Simulation summary

Compound  Symmetry  System  experiment  Method  Remark  Result
higher manganese silicide Mn₄Si₇  -  +1.6% [001] uniaxial strain, lateral dimensions fixed  unstrained Mn4Si7 (P-4c2): band gap = 0.6 eV (from intrinsic conduction above 500 C, compositions MnSi1.73 to MnSi1.75)  DFT-r2SCAN  -  calculated band gap 0.97 eV
KZn4As3  P4/mmm  -  -  SCAN  doubtful: it includes the strain energy of another functional's geometry  energy of formation -0.33 eV per atom
trigonal Al₃Cu₂  #164  -1.6% biaxial strain parallel to (10-10)  -  DFT-HSE06  -  density of states within about 0.2 eV of the Fermi level 0.183 states/eV per atom
hexagonal Lu₂N  #186  -  -  DFT-r2SCAN  -  volume 18.8 Å³ per atom